Simulation summary

formula; symmetry; system; functional; remark; γ_surf [J/m^2]
Cu₂ZnGeTe₂S₂; Pmn2₁, #31; (230) surface; r²SCAN; perhaps lowered by a distortion; 0.28
Ag2CuTaTe4; P-42m; (100) surface, another cut; r²SCAN; may be polar; 0.41
Y₄PdCd intermetallic; F4̄3m, #216; (110) surface; r²SCAN; -; 1.17
Mg₂In₇ intermetallic; P3̄1m, #162; (101̄0) surface; r²SCAN; -; 0.44
CaRh₆As₄ (calcium rhodium arsenide); P6̄m2, #187; (112̄1) surface; r²SCAN; -; 1.37
La₂GdO₃ (lanthanum gadolinium oxide); P3̄m1, #164; (101̄2) surface; r²SCAN; -; 0.89
Sr₃GeO₅; P4/ncc, #130; (111) surface; r²SCAN; -; 1.09
Cs2SiSe2S; C2/m; (010) surface; r²SCAN+rVV10; -; 0.24
BaCuSn2; Cmcm; (100) surface; r²SCAN; -; 0.69
Rb3In2As2; Immm; (011) surface; r²SCAN+rVV10; -; 0.41
Ga3AlP4; P-43m; (100) surface; r²SCAN+rVV10; -; 1.38
Ag₂CuCoO₄ (silver copper cobalt oxide); P2/m, #10; (111̄) surface; r²SCAN; -; 0.94
InAl₂N₃ (indium aluminum nitride); Cmc2₁, #36; (010) surface; r²SCAN; -; 2.02
Ba₃HfTa₄O₁₅ (barium hafnium tantalum oxide); Pc, #7; (010) surface; r²SCAN; -; 1.27
ScCuGe (scandium copper germanide); P6̄2m, #189; (101̄1) surface; r²SCAN; -; 1.66
V₅Ru₂Os intermetallic; I4/mmm, #139; (116) surface; r²SCAN+rVV10; -; 3.46
Ca₄Au₅Ge₃ (calcium gold germanide); P6̄m2, #187; (202̄1) surface; r²SCAN; perhaps lowered by a distortion; 0.84
ScTi₂Al₅ intermetallic; P4/mmm, #123; (113) surface; PBEsol; -; 1.68
Sr₂MnRuO₆ (strontium manganese ruthenium oxide); I4/m, #87; (112) surface; r²SCAN; -; 1.34
Er₃Ag₂Ga₉ intermetallic; Immm, #71; (130) surface; r²SCAN; -; 0.95
Ba₆PtAg intermetallic; P3̄1c, #163; (112̄0) surface; r²SCAN; perhaps lowered by a distortion; 0.35
Y₄NiS₃ (yttrium nickel sulfide); R3̄m, #166; (011̄5) surface, nonmagnetic calculation; LDA; -; 1.08
BiInTe (bismuth indium telluride); Pnma, #62; (101) surface; r²SCAN; -; 0.38
Cs₄PaO₅ (cesium protactinium oxide); I4, #79; (101) surface; r²SCAN; -; 0.27